formula & system & method & remark & log10 of the prefactor of the reaction from the adsorbed state in s⁻¹ (250 °C) & log10 of the rate constant of the reaction from the adsorbed state in s⁻¹ (250 °C) \\
\hline
bare (0001) face of ruthenium & reaction [C2H3O2]* + Ta(NMe2)5 → NMe2* + [C2H3O2]Ta(NMe2)4* (Ta(NMe2)5 = pentakis(dimethylamido)tantalum) at a full inhibitor layer of acetic acid (bound by AcOH → C2H3O2* + ½ H2; 7.6 per nm²), 1.57 nm² cell, gas at 10 Pa & transition-state theory on r2SCAN+rVV10 & not checked against measurements; a surface atom is drawn up, over an unknown barrier; from a constrained structure, not a true saddle; with estimated vibrations & 9.6 & -57.8 \\
SiOCH, modeled as methylated amorphous SiO2 with 2.8 Si-CH3 and 1.4 OH per nm² & reaction C-H* + RuO4 → C-(RuO4·H)* at a full inhibitor layer of butylphosphonic acid (bound by BuPO3H2 + OH* → PC4H10O3* + H2O; 0.7 per nm²), 1.45 nm² cell, gas at 10 Pa & transition-state theory on r2SCAN+rVV10 & not checked against measurements; one patch of a glass that a learned potential made; the slab may have a lower form; with estimated vibrations & 11.9 & 0.4 \\